First-principles data

| formula | space group | system | method | remark | result |
|---|---|---|---|---|---|
| diamond cubic Si | - | Pd_Si–H_i, charge 0, spin 1/2, about C1 symmetry, nucleus: Si with 4 Si at 2.35 to 2.36 Å, 3.83 Å from the atom with the most spin | HSE06 | - | Voronoi atomic spin population ρ 0.028 electrons; s-projected spin magnetization within the atom's PAW sphere 0.002 electrons; p-projected spin magnetization within the atom's PAW sphere 0.011 electrons; d contribution to the site's PAW-sphere spin magnetisation 0.001 electrons |
| silicon vacancy (V_Si) in the vicinity of the Si(001)-Si3N4 interface | - | 9.3 Å into the Si from interface 2, Si coordination 4 | HISS | one site in one model; a nearby site is lower; a lower state of another sort isn't counted; the defect moves or rebonds away from this site; the same calculation in HSE06 missed its lab check | defect effective U parameter centered on charge state 0 0.35 eV; defect effective U parameter centered on charge state -1 0.43 eV |
| non-crystalline TiO2 with 4.1 surface OH groups per square nanometer | - | MoCl5 adsorbed on a full inhibitor layer of bis(dimethylamino)dimethylsilane (bound by SiMe2(NMe2)2 + H* → SiC4H12N* + C2H7N; 2.0 per nm²), supercell area of 1.46 nm² | transition-state theory on HSE06-D3(BJ)//r2SCAN+rVV10 | not checked against measurements; its electronic state is in doubt; one patch of a glass that a learned potential made; the adsorbed precursor is ionized, so this holds only at about one per cell; with estimated vibrations | activation energy for molecular desorption from the Arrhenius equation at 400 °C 0.73 eV; log10 of the rate coefficient for molecular desorption in s⁻¹ at 250 °C 9.5; log10 of the rate coefficient for molecular desorption in s⁻¹ at 400 °C 11.1; log10 of the rate coefficient for molecular desorption in s⁻¹ at 550 °C 12.1 |
| amorphous In-Ga-Zn oxide (In:Ga:Zn = 1:2:1) | - | In atom (neighbours O at 2.08, 2.14, 2.19, 2.21 and 2.35 Å; nearest metal Ga at 2.98 Å; 2.35 Å from the defect) at an O vacancy (charge +1; the missing O was bonded to 1 In, 2 Ga and 1 Zn; nearest metals Ga at 1.9 Å, Zn at 2.0 Å, In at 2.3 Å, Ga at 2.5 Å and Ga at 3.1 Å) | HSE06 on r2SCAN geometries | a learned potential made the glass; this form is never the stable one in HSE06 | s-projected atomic spin population (PAW sphere) 0.017 electrons; p-projected spin density integrated over the atomic PAW sphere 0.012 electrons; l = 2 spin population in the atom's PAW augmentation sphere 0.004 electrons |
| In4AsP3 | P-43m | N on P's site, an ordered alloy, with the pure elements as reservoirs | rev-vdW-DF2 with HSE06 band edges | not checked against measurements | defect formation energy at mid-gap 1.06 eV; thermodynamically stable charge state at EF = E_VBM + Eg/2 0.00 e |
| the aqueous cleavage of the Si-H bond of SiH(GeH3)F-H (a cluster model of SiGe) by OH⁻ | - | 3 further explicit waters, etchant at 1 mol/L, associative path | LC-ωPBE-D3(BJ)/SMD//B3LYP-D4 | this method missed its lab check; no saddle was found, so a constrained structure stands in for it | Gibbs energy at 25 °C of the second transition state, where the silicon–hydrogen bond breaks, referenced to infinitely separated reactants 37.5 kJ mol⁻¹ |
| α-quartz SiO2 | #154 | Zr_Si, charge -1, spin 1/2, about C2 symmetry, nucleus: Zr with 4 O at 2.00 to 2.02 Å, part of the defect and with the most spin | HSE06 | hardly checked against measurements for such a metal; a lower, rearranged state exists; much of the isotropic part may be the PAW potential's error; the isotropic part is numerically unsure by about 3 MHz; the orbital term is left out, and may be large; the isotropic part lacks core polarization | ⁹¹Zr Fermi contact term A_iso -291 MHz |
| MoI2* → MoI* + I* on the Si-terminated tetragonal MoSi2(112) surface | - | - | optB88-vdW//rev-vdW-DF2 | the same calculation in rev-vdW-DF2 missed its lab check | forward activation barrier from the adsorbed reactant 0.35 eV |